Calculated properties

When bare TiO2-terminated tetragonal SrTiO3(001) after adsorption of 7.4 HCl per nm² (surface unit cell of 1.21 nm²) is calculated with r²SCAN+rVV10 (remark: a rebuilt layer, which a real surface needn't reach; from a provisional projection), the average ICOHP of the intact Sr–O back bonds before surface modification (lifted surface Sr bonded to 4 added Cl) is -0.63 eV and the mean ICOHP of unbroken Sr–O backbonds after surface modification (lifted surface Sr bound to 4 added Cl) is -0.43 eV. We ran LAK on r²SCAN geometries on an O atom (bonded to 1 In and 2 Ga; 2.67 Å from the defect) at two interstitial H from a split H2 (charge 0; as one H on metal and a hydroxyl; the metals nearest to either H are In at 1.7 Å, Ga at 2.5 Å, In at 2.7 Å, In at 2.8 Å and In at 3.0 Å) in a-In-Ga-O (cation ratio In:Ga = 2:1) (remark: such values missed their lab check; a learned potential made the glass) and found that its C_Q(¹⁷O) is 5.16 MHz. We ran r²SCAN on a rocksalt (RS) Al0.75Sc0.25N supercell with substitutional doping of 2.08 Ca per 100 cations and 2.08 O per 100 anions (fully relaxed, single Al35Sc12CaN47O SQS) (remark: not checked against measurements) and found that its a is 4.194 Å. We ran HSE06 on r²SCAN geometries on heavily doped InGaZnO4 (R3m) in which 1.4×10²¹ selenium atoms per cm³ replace 11.1% of the gallium atoms (crystalline, Ga and Zn in distinct layers, ordered neutral dopants, lattice constants fixed at pristine r2SCAN values, dopant site symmetry m, SOC neglected) (remark: not checked against measurements; another form is close in energy, and other methods may prefer it) and found that its theoretical mean position of the minority-spin Se p level in the band gap with respect to the valence band top is 3.21 eV, its theoretical bottom of the minority-spin Se p level in the gap above the valence band edge is 3.19 eV, its theoretical upper edge of the minority-spin selenium p level in the band gap above the valence-band maximum is 3.24 eV, its occupancy of the minority-spin Se p-like gap state is 0.0 % and its minority-spin Se p gap-level weight on Se is 53 %. When an O atom (bonded to 2 In and 2 Zn; 3.41 Å from the defect) (the higher in coupling of 2 such) at an O vacancy (charge +2; the missing O was bonded to 1 In, 1 Ga and 2 Zn; nearest metals Zn at 2.6 Å, In at 2.6 Å, Ga at 2.7 Å, Zn at 2.8 Å and Ga at 3.2 Å) in amorphous In-Ga-Zn oxide (In:Ga:Zn = 1:1:4) is calculated with r²SCAN (remark: such values missed their lab check; a learned potential made the glass), the C_Q(¹⁷O) is 3.49 MHz and the electric field gradient asymmetry parameter is 0.16. When a Cu substitutional on Ba (Cu_{Ba}) in tetragonal perovskite barium titanate is calculated with DD-RSH-CAM (remark: the perfect host is probably unstable at 0 K; less sure for a partly filled d or f shell; this method missed its lab check), the Ec − ε(0/-1) is 0.35 eV. When the reaction AlH(CH3)2* → Al(CH3)2* + H* on Al-terminated γ-TiAl(110) precovered with 4.4 N(CH3)2 per nm² (1.37 nm² cell) is calculated with rev-vdW-DF2 (remark: the layer rearranges into a higher form than its reference, and a lower one may exist), the Al–H distance in the transition state, breaking bond is 2.16 Å, the TS imaginary mode frequency with a frozen slab (absolute value) is 437 cm⁻¹, the net charge on the adsorbate at the saddle point (Bader partitioning) is -0.92 e and the zero-point vibrational energy correction to the forward reaction barrier is -0.04 eV. We ran r²SCAN+rVV10 on the band of the O-H stretch of weakly hydrogen-bonded OH bonded to Mg and Si (one mode per cell) at the reacting site after the step Mg-O-H* + HfCl4 → Mg-O-HfCl3* + HCl (earlier: MgCp2 binds at O-H and loses Cp as CpH, then H2O replaces the grafted group's Cp with OH, releasing CpH) on α-cristobalite SiO2(101) surface with 4.9 single silanol groups per nm² (1.6 nm² supercell) (remark: such values missed their lab check in r2SCAN+rVV10; the product may have lower forms) and found that its vibrational frequency in the harmonic approximation is 3589 cm⁻¹ and its ν̃_harm with H replaced by ²H is 2613 cm⁻¹. When sub-surface interstitial nitrogen below tetragonal MoSi2(110) with Mo/Si termination (3 N adatoms per cell (5.6 nm⁻²), the most weakly bound one moved to its preferred site between 2.15 and 4.3 Å deep while the rest remain adsorbed) is calculated with rev-vdW-DF2, the maximum displacement of a substrate atom due to all N atoms in the supercell is 1.13 Å and the N-induced host strain energy (supercell total for all N atoms) is 2.71 eV. We ran DD-PBE0 on HSE06 geometries on S on C's site next to vanadium (V, which isn't a vacancy) on Si's site in 4H-SiC (P63mc) (4H polytype, charge +1, spin 1, on the quasi-cubic site of C and the quasi-cubic site of Si, about C3v symmetry, nucleus: V with 4 C at 1.98 to 2.48 Å and 1 S at 2.31 Å, part of the defect and with the most spin) and found that its ∫(ρ↑ − ρ↓) dV over the atom's Voronoi cell is 1.722 electrons. We ran HSE on Cl on O's site next to Ta on Zr's site in monoclinic ZrO2 (P21/c) (charge +1, spin 1/2, on the O site with 3 Zr at a mean 2.09 Å, about C1 symmetry, nucleus: Zr with 7 O at 2.04 to 2.25 Å, 3.34 Å from the atom with the most spin) (remark: hardly checked against measurements for such a metal; the isotropic part is numerically unsure by about 3 MHz; the isotropic part lacks core polarization) and found that its ⁹¹Zr isotropic hyperfine coupling constant is -13.6 MHz. When the gas-phase abstraction Ti(CH3)Cl3 + Cl → Ti(CH2)Cl3 + HCl is calculated with ωB97X-D3(BJ), the Δ‡S at 298 K and 1 bar (doublet PES, referenced to separated reactants) is -109.2 J/(mol K) and the ZPE contribution to ΔH‡ relative to the separated reactants on the doublet surface is -17.9 kJ mol⁻¹. We ran RPBE ΔSCF on r²SCAN+rVV10 geometries on a Ti atom (bonded to 4 O) of intact adsorbed Ti(OiPr)4 on clean Cu(111) (coverage = 0.67/nm2) (remark: not checked against measurements; less sure for a transition metal in a compound) and found that its core-level Ti 2p3/2 binding-energy shift (relative to Ti bonded to 4 O in gaseous Ti(OiPr)4, after adding the adsorbate-free surface's work function) is -1.14 eV. We ran r²SCAN+rVV10 on polar orthorhombic HfO2 (space group 29) with cation-site La at 6.25% and compensating O vacancies on 1.56% of the O sublattice (coherent with the (001) plane of the polar phase at +2% biaxial strain, in its own most stable orientation, one SQS supercell (Hf30La2O63)) (remark: not checked against measurements) and found that its film energy relative to the polar orthorhombic phase (Pca2_1) film is -15.8 meV per formula unit. When the reaction H2O* → OH* + H* on Mo(110) precovered with 1.1 PhMe per nm² (1.75 nm² cell) is calculated with RPBE//rev-vdW-DF2 (remark: not checked against measurements), the surface reaction energy ΔE, each adsorbate in its own cell is -1.17 eV. When a Zn substitutional on Al (Zn_{Al}) in rhombohedral perovskite lanthanum aluminate (charge -1, atom: O with 1 Al at 1.83 Å, 1 Zn at 2.03 Å and 4 La at 2.44 to 2.90 Å, 2.0 Å from the defect) is calculated with PBEsol ΔSCF on r²SCAN geometries (remark: such values missed their lab check), the O 1s core-level shift relative to the perfect crystal is -0.45 eV. When antipolar orthorhombic (Pbca) ZrO2 doped with 6.25 cat.% Lu, charge-compensated by oxygen vacancies on 1.56% of the O sites (coherent with the (001) plane of the polar phase at +2% biaxial strain, in its own most stable orientation, one SQS supercell (Zr30Lu2O63)) is calculated with r²SCAN (remark: not checked against measurements), the film energy relative to the polar orthorhombic phase (Pca2_1) film is -13.2 meV per formula unit. When C on O's site next to F on O's site in bixbyite In2O3 (Ia-3) (charge +1, C1 symmetry, local vibrational mode: the 3rd highest of 3, mostly of atoms other than the defect's C and F, in a phonon gap) is calculated with r²SCAN (remark: its lab check passed, but had no case like this; may lie within the host's longitudinal optical band), the vibrational frequency in the harmonic approximation is 275 cm⁻¹. When B at the fcc Au Σ5 (210)[001] symmetric tilt GB (one solute per 0.76 nm² of boundary area) is calculated with RPBE (remark: the same calculation in r2SCAN missed its lab check), the solute trapping energy at the most stable trap site relative to an interstitial site in bulk Au, negative if trapped is -0.54 eV. We ran r²SCAN+rVV10 on the etch step *Ru + *OH + HF(g) → *Ru-F + H2O(g) (HF turning OH into H2O; once the site has reacted with 1 HF) on pristine RuO2(110) surface (surface unit cell of 1.18 nm²) (remark: not checked against measurements; a better way to the gas may need less; r2SCAN+rVV10's magnetism here may be an artefact) and found that its energy change on desorption of the gaseous product is 2.41 eV. We ran LAK on r²SCAN geometries on an O atom (bonded to 2 Ga and 1 Zn; 3.10 Å from the defect) at an O vacancy (charge +2; the missing O was bonded to 2 Ga and 1 Zn; nearest metals Ga at 2.7 Å, Ga at 3.2 Å, Ga at 3.3 Å, Zn at 3.4 Å and Ga at 3.5 Å) in a-Ga-Zn-O (cation ratio Ga:Zn = 1:1) (remark: such values missed their lab check; a learned potential made the glass; includes a lasting rearrangement of the glass) and found that its C_Q(¹⁷O) is 5.19 MHz. When the reaction Si-O + H2 → Si-H + H-O of one molecule with one Si-O bond in borosilicate glass with a 4:15 molar ratio of boron to silicon (model composition Si30B8O72) (at a typical Si–O–Si linkage of 136°, breaking bond 1.62 Å, target Si bonded to 4 O, leaving O to 2 Si) is calculated with PBE0-D3(BJ) on r²SCAN+rVV10 geometries (remark: barely checked against measurements; the glass is a bond-switching model; probably about 0.2 eV too low, to judge by coupled cluster on molecules), the ETS (vs. free gas + empty glass) is 2.62 eV and the E_act with respect to the molecule's most favorable state next to the bond is 2.56 eV. When a free-standing Hf0.5Zr0.5O2 slab (parent phase: polar orthorhombic Pca21, orientation: (001), cation layers: 6) (polar axis c, Hf and Zr in alternate planes, 1×2 cell, with 2 × (OH⁻ added on the positive face and H⁺ added on the negative face), doped with 1 La for Hf and 1 F for O per 53 Å² cell, dopants in the outermost cation layer at the polarization's negative face) is calculated with PBEsol on r²SCAN+rVV10 geometries (remark: not checked against measurements; sensitive to the arrangement of H), the doping-induced change in the vacuum level difference (positive polar surface minus negative polar surface) is 0.00 eV. We ran r²SCAN on O diffusion in the Σ9 symmetric tilt grain boundary of fcc Ir with (114) boundary plane and [1-10] tilt axis (remark: this method missed its lab check) and found that its sum of migration energy along [1-10] and any defect formation energy is 0.83 eV, its sum of migration energy along [22-1] and any defect formation energy is 2.95 eV, its minimum activation energy over directions, referenced to bulk diffusion is -2.04 eV and its Qgb,min − Q_bulk + E_seg is -3.56 eV. We ran PBEsol ΔSCF on HSE06 geometries on a C atom (bonded to 1 H at 1.11 Å and 3 Si at 1.94 to 1.99 Å; bonded to the added H; 6.9 Å into the 4H-SiC from the other interface) at interstitial H (charge +1; 7.3 Å into the 4H-SiC from the interface) in a stack of N-incorporated SiO2 on 4H-SiC(11-20) (remark: atoms' shifts narrowly missed their lab check; one small model of the interface) and found that its XPS binding-energy shift of C 1s from the same atom's defect-free value is 1.51 eV, its initial-state term of ΔEB(C 1s) relative to the same atom in the defect-free model is 1.53 eV and its C 1s chemical shift due to final-state effects, relative to the same atom in the defect-free system is -0.02 eV. We ran LAK on r²SCAN geometries on an O atom (bonded to 1 In, 2 Ga and 1 Zn; to 1 In, 1 Ga and 2 Zn without the defect; 3.98 Å from the defect) at an O vacancy (charge +2; the missing O was bonded to 2 In and 1 Ga; nearest metals In at 2.0 Å, Ga at 2.1 Å, Ga at 2.5 Å, In at 2.7 Å and Ga at 3.3 Å) in amorphous InGaZnO4 quenched at 3 K/ps (remark: such values missed their lab check; a learned potential made the glass) and found that its C_Q(¹⁷O) is 2.78 MHz. When a Ti substitutional on Mg adjacent to a F substitutional on O (Ti_{Mg}–F_{O}) in magnesium oxide (charge 0, spin 3/2, about Cs symmetry, nucleus: Mg with 5 O at 2.03 to 2.13 Å, 2.93 Å from the atom with the most spin, mean of 2 alike) is calculated with DD-PBE0 on HSE06 geometries, the ²⁵Mg nuclear quadrupole coupling constant is 4.93 MHz and the ∫(ρ↑ − ρ↓) dV over the atom's Voronoi cell is 0.090 electrons. When the reaction Zn(OH)* + F* → Zn vacancy + ZnF(OH)(g) at a top Zn atom (originally bonded to 5 F) on (110) ZnF2 (surface unit cell of 1.65 nm²) is calculated with HSE06-D3(BJ)//r²SCAN+rVV10 (remark: not checked against measurements), the etch product desorption energy is 3.85 eV. When thermal ALD of Ru on Ru(10-11) using Ru(acac)3 and O3 (doses: 10 Pa for 2 s then 100 Pa for 10 s, with 5 s purges, acac: acetylacetonate) is calculated with a mean-field microkinetic model on RPBE//rev-vdW-DF2 (worse than guessing on published processes) (remark: this model missed its lab check; the precursor already loosens a ligand as it lands; the model has no sink for the precursor's carbon, so any that stays limits growth; no sign that the precursor is stable; saturation is unsure, as dense layers rebuild the surface), the upper temperature limit of the ALD window (scanned from 50 to 400 °C) is 200 °C. We ran r²SCAN-D4/SMD//B3LYP-D4 with 12 explicit outer waters on the complexation reaction [Ce(C2O4)(H2O)7]⁺ + C2O4²⁻ → [Ce(C2O4)2(H2O)4]⁻ + 3 H2O in water (ligand, in any protonation state: oxalate) (remark: the same calculation in ωB97M-V/SMD missed its lab check; the method's mean absolute error on like measurements is 2.9 log units; Ce's f orbital was held fixed, which can move it by several kJ/mol) and found that its log K for binding at 25 °C is 3.7. We ran HSE06 ΔSCF on r²SCAN geometries on an O atom (neighbours In at 2.08 Å (which has 5 O), In at 2.12 Å (6 O), In at 2.15 Å (6 O), In at 2.18 Å (6 O)) in amorphous multicomponent oxide with In, Ga and Zn cations in a mole ratio of 3:2:1 (undefected host, quenched structure no. 8) (remark: not checked against measurements; a learned potential made the glass) and found that its O 1s core-level shift (CLS) from the mean O binding energy in the pristine film is -0.18 eV. We ran HSE on O interstitial near the amorphous Al2O3/amorphous SiO2 interface (at a depth of 2.7 Å in amorphous Al2O3 from interface 1, bonded to 1 Al + 1 Si for q = 0 and to 3 Al for q = -2) (remark: one site in one model; a metastable level; includes a wider rearrangement of the stack; not converged with the cell's size; its depth differs with its charge; this method missed its lab check; includes rebonding) and found that its vertical trap level ET − EV(a-Al2O3) for charge -1 → -2 is 4.47 eV, its Franck-Condon shift in the final state of the -1 → -2 charge transition is 3.98 eV and its mass-weighted atomic displacement on charge capture or emission, ΔQ (-1/-2) is 25.0 amu^½ Å.